First-principles data

Compound & Functional & Shortest distance across the interface [Å] & Interface dipole potential [eV] \\
\hline
TiGe2(111)/NaN3(11-20) junction & r2SCAN+rVV10 & 2.42 & 0.502 \\